Simulation summary

Task: estimate the r²SCAN+U result for Li2NiF5 in P-1.
Answer: magnetic moment per atom 0.00 μB/atom